At the r²SCAN level, Hg2WTe2O8 (space group P-1) shows an enthalpy of formation of -1.25 eV atom⁻¹.